Simulation summary

compound, symmetry, method, remark, result
SnAs2Se4, I-4m2, DFT-PBEsol, -, density 5.808 g/cm³; mean distance to the nearest neighbour 2.672 Å; lattice constant a 5.522 Å; lattice constant c 10.96 Å; mean distance from the As site to its 6 nearest neighbours 2.727 Å
Hf₅S₈Se₂, P-3m1, PBE+D3(BJ), -, density 6.560 g/cm³; mean distance to the nearest neighbour 2.553 Å; lattice constant a 3.622 Å; lattice constant c 29.11 Å; mean distance from the Hf site to its 6 nearest neighbours 2.562 Å
Mg3Hg3S5Se, P3m1, DFT-PBEsol, -, density 6.481 g/cm³; mean distance to the nearest neighbour 2.657 Å; lattice constant a 3.799 Å; lattice constant c 18.73 Å; mean distance from the Hg site to its 6 nearest neighbours 2.747 Å
La₂CrFeO₆, R-3, DFT-PBEsol, doubtful, density 7.308 g/cm³; mean distance to the nearest neighbour 2.016 Å; lattice constant a 5.406 Å; lattice constant c 12.97 Å; mean distance from the Fe site to its 6 nearest neighbours 1.926 Å